First-principles data

At the HSE06 hybrid DFT level, Hf₃CeO₈ (space group P1) shows a computed least direct gap of 3.73 eV and a computed band gap with spin-orbit coupling of 3.54 eV. At the DD-r2SCANH level, MgCaF₄ (space group P2₁/c) shows an excess of the least direct gap over the band gap by DD-r2SCANH of 0.00 eV. According to r2SCAN+rVV10, a (101̄)-oriented Bi₂Sc₃Te surface (space group C2/m) has a work function of 3.71 eV. Measurements on CoSi2 (Fm-3m) find a density of 4.9 g/cm³ (cubic, 298 K) and a cohesive energy of 341.1 kcal/mol, or 4.931 eV per atom (latent heat of sublimation). At the r2SCAN meta-GGA level, CaF2-type CoSi₂ shows a density of 5.09 g/cm³, a cohesive energy of 5.09 eV/atom and a states at Fermi level of 0.318 per eV per atom. According to r2SCAN+rVV10, WGa₁₁Se₃₀ (space group P1) has a formation energy of -0.41 eV per atom. According to r2SCAN+U+rVV10, a (001)-oriented V₄Zn₂O₉ surface (space group P1̄) (remark: may be polar) has a surface energy of 1.32 J/m². Measurements on AlCr2C (P63/mmc) find a bulk modulus of 166 GPa (anvil cell compression). At the r2SCAN meta-GGA level, AlCr₂C MAX phase shows a bulk modulus of 167 GPa. At the r2SCAN+rVV10 level, the (201) surface of VSCl (space group C2/m) shows a surface energy of 0.31 J/m². At the DFT (PBEsol) level, Hf₅BN₄ (space group I4/m) shows a shear modulus of 179 GPa and a Young's modulus of 436 GPa. At the r2SCAN meta-GGA level, Bi₂PbBa₇O₂ (space group I4/mmm) shows a net magnetic moment of 0.00 μB per atom. At the r2SCAN meta-GGA level, Ag8Al7IrO16 (space group P-3m1) shows a net magnetic moment of 0.00 μB per atom. At the r2SCAN meta-GGA level, Ir₃DyB₂ (space group P6/mmm) (remark: 4f levels left out) shows a computed band gap of 0.00 eV.